Compound & Symmetry & Functional & net spin moment [Bohr magnetons per atom] \\
\hline
HfMnCo$_{2}$Ir$_{2}$Al$_{2}$ & No. 115 & r²SCAN & 0.6 \\
intermetallic NbCo$_{4}$Ir & No. 216 & r²SCAN & 1.2 \\